Crystal; Theory; Remark; Jump rate per path along the easiest diffusion direction at 25 °C [s⁻¹]
Cu self-adatom on Cu(111) with 25 at.% Al in the outermost layer; transition-state theory on RPBE with r2SCAN+rVV10's prefactor; "not checked against measurements; the added element's arrangement is assumed"; 8.1e+10